Simulation summary

PET-OMat-S (machine-learned potential) run on intermetallic Ti2MoWFe8 in No. 156 finished: K_0 = 145 GPa
PW91 run on intermetallic NbCo2Cu in No. 156 finished: calculated band gap E_g = 0.00 eV
DFT-PBEsol run on Hf2N2S in No. 164 finished: minimum optical phonon frequency ω_min at the Γ point (imaginary modes negative) = 120.4 cm-1, mean electronic dielectric constant ε_∞ = 8.883, direction-averaged n(0) = 2.981
DFT-PBEsol run on W3Pt in Pm-3m, on the lattice of Fe3Pt finished: average nearest-neighbour interatomic distance = 2.597 Å, average distance from the W site to its 12 nearest neighbors = 2.597 Å
DFT-PBEsol run on cobalt palladium gallium nitride (Co6PdGaN2) in No. 123, under +3% shear between [110] and [001] finished: calculated band gap E_g = 0.00 eV
DFT-PBEsol run on intermetallic LaYPt4Ga4 in No. 99, at p = 12 GPa finished: cell length a = 4.045 Å, unit cell dimension c = 10.50 Å, density = 12.44 g/cc, average nearest-neighbour interatomic distance = 2.559 Å, smallest first-neighbour distance of platinum = 2.352 Å, longest Pt bond length in the first coordination shell = 2.498 Å
GW (G₀W₀@LDA) run on O4SiSn in No. 216 finished: calculated band gap E_g = 6.24 eV
DFT-PBEsol run on tungsten vanadium tin sulfide (WVSn2S8) in No. 12 finished: ΔH_f = -0.54 eV/atom
DFT-PBE run on Cd4SSe2Te in No. 156 finished: ΔH_f = -0.57 eV/atom
SevenNet-0 (machine-learned potential) run on vanadium iridium tantalum oxide (VIr2TaO8) in No. 35 finished: minimum optical phonon frequency ω_min at the Γ point (imaginary modes negative) = 88.79 cm-1
SCAN run on hexagonal Laves phase Be2V (remark: doubtful) finished: electronic DOS in a window of about ±0.4 eV centered on the Fermi energy = 0.623 states/eV per atom
DFT-PBE run on intermetallic Li2SrFe2 in No. 194 finished: ΔH_f = 0.42 eV/atom
DFT-PBE run on tungsten carbide (WC) in No. 186 finished: elastic stiffness coefficient c13 = 218.2 GPa, elastic stiffness coefficient c33 = 566.9 GPa, elastic stiffness coefficient c44 = 37.77 GPa
DFT-PBEsol run on O6Si2Zr in No. 21, under biaxial strain of +1.2% in the (001) plane (remark: doubtful) finished: hole eff. mass (directional harmonic avg.) = 1.937 m_e
HSEsol run on lead zirconium titanium oxide (Pb2ZrTiO6) in No. 123 finished: calculated minimum vertical band gap = 2.866 eV
PBE+D3 run on CdPbO2, sheet, +2% biaxial strain in its plane finished: E_vac − E_VBM = 3.98 eV